{"formula": "amorphous SiO2 surface bearing 4.1 OH groups per nm²", "case": "reaction O-H* + Ru(EtCp)(dmpd) → O-Ru(dmpd)* + EtCpH (Ru(EtCp)(dmpd) = (2,4-dimethylpentadienyl)(ethylcyclopentadienyl)ruthenium), 10 Pa gas pressure, 1.45 nm² cell", "xc": "transition-state theory on HSE06-D3(BJ)//r²SCAN+rVV10", "remark": "r2SCAN+rVV10 missed its lab check on sticking probabilities; an approximate top, which may be no true saddle; one patch of a glass that a learned potential made; the saddle may be that of another motion; the slab has a lower form; with estimated vibrations", "log10 of the rate constant of the reaction from the adsorbed state in s⁻¹ (250 °C)": -3.0}
{"formula": "amorphous Si3N4 surface with 4.3 NH2 nm⁻² and 4.3 NH nm⁻²", "case": "reaction MoOF4 → MoOF3* + F* (opening one of the surface's Si-N bonds), 10 Pa gas pressure, 1.16 nm² cell", "xc": "transition-state theory on rev-vdW-DF2//r²SCAN+rVV10", "remark": "this method missed its lab check on sticking probabilities; an electron probably moves on adsorption; its edge-sharing tetrahedra may be unusually reactive; one patch of a glass that a learned potential made; the slab has a lower form", "log10 of the rate constant of the reaction from the adsorbed state in s⁻¹ (250 °C)": 6.4}
{"formula": "amorphous HfO2 surface bearing 6.7 OH groups per nm²", "case": "reaction O-H* + HfCp2Me2 → O-Hf(C5H5)Me2* + CpH (HfCp2Me2 = bis(cyclopentadienyl)dimethylhafnium) at a full inhibitor layer of aniline (bound by aniline + OH* → C6H6N* + H2O; 4.2 per nm²), 10 Pa gas pressure, 1.19 nm² cell", "xc": "transition-state theory on ωB97M-V//r²SCAN+rVV10", "remark": "not checked against measurements; from a constrained structure, not a true saddle; one patch of a glass that a learned potential made; with estimated vibrations", "log10 of the rate constant of the reaction from the adsorbed state in s⁻¹ (250 °C)": -44.8}
{"formula": "pristine W(110)", "case": "reaction Hf(MeCp)2Me(OMe) → Hf(MeCp)2(OMe)* + Me* (Hf(MeCp)2Me(OMe) = methoxo(methyl)bis(methylcyclopentadienyl)hafnium) at a full inhibitor layer of bis(dimethylamino)dimethylsilane (bound by SiMe2(NMe2)2 → SiC4H12N* + C2H6N*; 1.3 per nm²), 10 Pa gas pressure, 1.48 nm² cell", "xc": "transition-state theory on rev-vdW-DF2//r²SCAN+rVV10", "remark": "not checked against measurements; an unconfirmed saddle; the inhibitors move aside, over an unknown barrier; with estimated vibrations", "log10 of the rate constant of the reaction from the adsorbed state in s⁻¹ (250 °C)": -10.1}
{"formula": "pristine Ru(0001)", "case": "reaction [I]* + Ru(EtCp)2 → EtCp* + [I]Ru(EtCp) (Ru(EtCp)2 = bis(ethylcyclopentadienyl)ruthenium) at a full inhibitor layer of iodoethane (bound by EtI → C2H4* + I* + ½ H2; 2.5 per nm²), 10 Pa gas pressure, 1.57 nm² cell", "xc": "transition-state theory on rev-vdW-DF2//r²SCAN+rVV10", "remark": "not checked against measurements; from a constrained structure, not a true saddle; with estimated vibrations", "log10 of the rate constant of the reaction from the adsorbed state in s⁻¹ (250 °C)": -14.2}
{"formula": "amorphous Al2O3 surface bearing 7.2 OH groups per nm²", "case": "reaction AlMe3 → AlMe2* + Me* (AlMe3 = trimethylaluminium) at a full inhibitor layer of bis(dimethylamino)dimethylsilane (bound by SiMe2(NMe2)2 + H* → SiC4H12N* + C2H7N; 1.8 per nm²), less one molecule per cell,, 10 Pa gas pressure, 1.11 nm² cell", "xc": "transition-state theory on optB88-vdW//r²SCAN+rVV10", "remark": "not checked against measurements; one patch of a glass that a learned potential made; the slab has a lower form; with estimated vibrations", "log10 of the rate constant of the reaction from the adsorbed state in s⁻¹ (250 °C)": 8.7}